Computed values

r2SCAN run on BaWO4 (P21/m) finished: conduction-band effective mass along b = 0.51 mₑ, electron effective mass at 18° from c* = 1.6 mₑ, m_e* (18° from [100]) = 6.7 mₑ
r2SCAN+rVV10 run on Ba3CaS4 (Cmmm) finished: elastic constant C44 = 20.9 GPa, elastic constant C55 = 45.0 GPa, elastic constant C66 = 21.2 GPa
r2SCAN run on LiSr2ScB4O10 (P21/c, monoclinic) finished: effective mass of holes in the b direction = 4.0 mₑ
r2SCAN+rVV10 run on PbSc2Se4 (lead scandium selenide) (Pnma, orthorhombic) finished: mean Bader charge on lead atoms = 1.04 e, mean Bader charge on scandium atoms = 1.81 e, mean Bader charge on selenium atoms = -1.16 e
r2SCAN run on intermetallic Mg2Pd2CuZn5 (P4/mbm, tetragonal) finished: resistivity–mean free path product along the worst axis = 14.1 ×10⁻¹⁶ Ω m²
r2SCAN run on BaPtCuSb2 (barium platinum copper antimonide) (P4/nmm, tetragonal) finished: N_5d(E_F) of Ba in states/(eV·Ba atom) = 0.23, N_5d(E_F) of Pt in states/(eV·Pt atom) = 0.28, N_3d(E_F) of Cu in states/(eV·Cu atom) = 0.13, N_5s(E_F) of Sb in states/(eV·Sb atom) = 0.031, N_5p(E_F) of Sb in states/(eV·Sb atom) = 0.41
r2SCAN+U run on Sc3CrO6 (R-3) finished: Pugh ratio (K/G) = 2.20, longitudinal speed of sound = 8.62 km/s, shear wave velocity = 4.59 km/s, average sound velocity = 5.13 km/s, Debye temperature θ_D = 679 K, glass limit of κ_lat = 2.0 W m-1 K-1
r2SCAN run on intermetallic YSc2Ga4 (Immm, orthorhombic) finished: volume per atom = 20.4 A^3/atom